First-principles data

Formula  Case  Functional  Remark  Minimum E_seg with respect to an equivalent bulk NiAl site (negative if bound) [eV]
symmetric Σ5 [001] tilt grain boundary on the (310) plane of CsCl-type NiAl containing Ti in place of Ni  1.29 solute atoms per nm²  r²SCAN  not checked against measurements  -1.66